{"formula": "Cs2O(11-20)", "sg": "R-3m", "case": "film thickness 10.7 Å", "xc": "DFT-LDA", "EA [eV]": 0.92, "expt.": "Cs2O (R-3m): electron affinity = 0.6 eV"}
{"formula": "Ta2WN3", "case": "film, in (10-10) orientation,, thickness ≈ 9 Å, indices referred to the ordered cell, P substituted for the outermost N", "xc": "DFT (PBEsol)", "calculated band gap Eg [eV]": 0.00}